DFT results

cubic CdS in F$\bar{4}$3m, Pd interstitial (Pd$_{\mathrm{i}}$); DD-RSH-CAM; nearest-neighbor Pd-S distance (charge state +2) 2.33 Å; nearest-neighbor Pd-S distance (charge state +1) 2.41 Å; nearest-neighbor Pd-S distance (charge state 0) 2.48 Å
ordered GeSe$_{0.25}$S$_{0.75}$ in P$\bar{1}$, Pd substituting for Ge (Pd$_{\mathrm{Ge}}$), an ordered alloy, on the 2i site with 2 S + 1 Se neighbours at a mean 2.48 Å; r²SCAN+rVV10; nearest-neighbor Pd-S distance (charge state 0) 2.33 Å; displacement of Pd from the lattice site in charge state 0 0.83 Å; nearest-neighbor Pd-S distance (charge state -1) 2.41 Å; displacement of Pd from the lattice site in charge state -1 0.91 Å; nearest-neighbor Pd-S distance (charge state -2) 2.37 Å; displacement of Pd from the lattice site in charge state -2 1.06 Å